{"compound": "CuAu-ordered InGaP2", "space_group": "P-4m2, no. 115", "method": "QSGW with the vertex", "bandgap E_g (QSGW + vertex) [eV]": 1.87, "vertex-corrected QSGW direct band gap [eV]": 1.87, "expt.": "Ga0.5In0.5P (alloy, F-43m): band gap = 1.9 eV (298 K, direct, random alloy (disordered Ga/In)); InGaP2 (phase not stated): band gap = 1.83 eV (p-type layer in tandem cell)"}
{"compound": "Y2Ir3Ge5", "space_group": "Ibam", "method": "r2SCAN meta-GGA", "cell volume per atom [Å³/atom]": 18}
{"compound": "Ba16Zr3Ti12ReO48", "space_group": "R3m, no. 160", "method": "HSE06 hybrid DFT", "computed bandgap [eV]": 2.2}
{"compound": "Zr5AuSb3", "space_group": "P6_3/mcm, no. 193", "method": "r2SCAN meta-GGA", "ΔE_f [eV per atom]": -0.8}